Simulation summary

We ran PET-OMat-S (machine-learned potential) on the (010) surface of InGaPAs (space group Pm) (18.3 Å film) and found that its E_surf is 0.52 J m-2. We ran RPBE on the (001) surface of ReSTe (space group F-43m) (5.1 Å film) (remark: doubtful: it includes the strain energy of another functional's geometry) and found that its E_surf is 0.41 J m-2.